{"compound": "tetragonal Hg₂GeSiAs₄", "space_group": "I4̄, tetragonal", "system": "uniaxial [001] strain of -2%", "method": "r2SCAN", "remark": "without LO-TO splitting", "maximum zone-center phonon frequency (no LO-TO splitting) [cm^-1]": 371}
{"compound": "orthorhombic CaSr₂BaSe₄", "space_group": "Cmmm, orthorhombic", "system": "biaxially strained by -0.75% in the (010) plane", "method": "PBEsol", "lowest zone-center optical phonon frequency (negative if imaginary) [cm^-1]": 62.54, "average electronic part of the relative permittivity": 5.627, "mean long-wavelength refractive index": 2.372}
{"compound": "RbNaH2I4", "space_group": "I222", "method": "LDA", "directional harmonic mean hole mass ⟨1/mh*⟩⁻¹ [m_0]": 0.650}
{"compound": "Rb2AuBr", "space_group": "R-3m", "method": "DD-RSH-CAM", "theoretical energy band gap [eV]": 4.22}